DFT results

Si(100)-(2×1):H with H–Si–Si–H dimers, C atom (in C5H6F3O2; bonded to 2 C and O) of reacted trifluoroacetylacetone (enol) (turned into C5H6F3O2 (with H from the slab, on Si)), coverage 0.85 per nm² by HSE06 ΔSCF on r2SCAN+rVV10 geometries (remark: its lab check passed, but had no case like this; other products may be lower) => C 1s core-electron binding energy (CEBE) from the adsorbate-free substrate's vacuum level on a scale anchored to one measured line 291.24 eV
m-zirconium oxide, S(O) center, on the O site with 3 Zr neighbours at a mean 2.09 Å, net spin 0 μB at charge +2 and 1 μB at charge +1 by HISS (remark: it has rearranged away from the named sites; a lower electronic state was found; one charge is never the lowest (negative U); the host also self-traps holes; such barriers missed their lab check, and real ones can be far lower) => ΔE_b for hole capture, q = +1 (classical, from potential energy curves along the configuration coordinate) 0.05 eV, nonradiative hole capture barrier in the Marcus approximation, charge state +1 before capture 0.08 eV
the reaction Ir(MeCp)(chd)* + O* → Ir(cyclo[C(CH2)CHCHCHCH])(chd)* + OH* on Ir(211), chd: 1,3-cyclohexadiene by optB88-vdW//rev-vdW-DF2 (remark: the same calculation in rev-vdW-DF2 missed its lab check) => reaction barrier referenced to the separately adsorbed reactants 2.23 eV
alpha-germanium, nearest-neighbor P(Ge)–H(i) pair, at the measured lattice, charge 0, C3v symmetry, local vibrational mode: the 4th highest of 4 by DFT-r2SCAN (remark: the structure may be metastable in r2SCAN) => harmonic vibrational wavenumber 302 cm^-1
electron-impact dissociative attachment of ZrCl2I gas forming ZrCl2 and I⁻ by ωB97M-V//ωB97X-D3(BJ) (remark: not checked against measurements) => thermodynamic threshold (T = 0 K) 0.76 eV
an isolated pair of neutral Li and Re atoms, lowest electronic state found, the interaction energy over the bare nuclei's repulsion by scalar-relativistic r2SCAN (remark: not checked against measurements; lacks spin-orbit coupling, which matters here) => screening function at r = 0.7 Å 0.0265, screening function at r = 0.8 Å 0.0184, screening function at r = 0.9 Å 0.0128, screening function at r = 1 Å 0.00885, screening function at r = 1.1 Å 0.00620, screening function at r = 1.2 Å 0.00443
β-gallia, Mg(Ga) center, on the Ga site with 6 O neighbours at a mean 2.00 Å, net spin 1 μB at charge 0 and 0 μB at charge -1 by DFT-HSE06 (remark: this level is far from its measurements; from an extrapolated curve; such values missed their lab check) => Franck–Condon shift d_FC in charge state 0, from the geometry of charge state -1 1.08 eV, Huang–Rhys S of the final charge state 0 after a vertical transition at the geometry of charge state -1 29
[In(C6H5O7)(H2O)3] species in an aqueous medium, octahedral, singlet, ligand bound by 1 alcohol O and 2 carboxyl O, protonated at carboxyl O; ligand, in any protonation state: citrate by ωB97M-V/SMD//B3LYP-D4 with no outer waters => Wiberg bond order from In to the ligand's alcohol O 0.42, smallest Wiberg bond index for carboxy O atoms bound to In 0.35, maximum bond order (Wiberg) between In and a coordinated carboxyl O 0.38, WBI for the In–O_water bond 0.30